Computed values

Within r²SCAN on HSE06 geometries, an Au_Si-N_Si pair in diamond cubic Si (charge 0, spin 1, about C3v symmetry, nucleus: Si with 4 Si at 2.34 to 2.36 Å, 3.84 Å from the atom with the most spin, mean of 6 alike) (remark: the ground state is unsure; the isotropic part lacks core polarization) is found to have an isotropic ²⁹Si hyperfine coupling a of -10.2 MHz and an axial ²⁹Si hyperfine coupling b (A∥ = a + 2b) of -2.07 MHz. As on Si's site next to a vacancy of Si in 4H-SiC [P63mc] (4H polytype, charge -2, spin 1/2, on the quasi-cubic site of Si and the quasi-cubic site of Si, about C1 symmetry, nucleus: Si with 4 C at 1.84 to 1.90 Å, 1.84 Å from the atom with the most spin) was studied in DD-PBE0 on HSE06 geometries (remark: the isotropic part lacks core polarization), where its isotropic ²⁹Si hyperfine coupling a equals 27.6 MHz and its axial ²⁹Si hyperfine coupling b (A∥ = a + 2b) equals 0.92 MHz.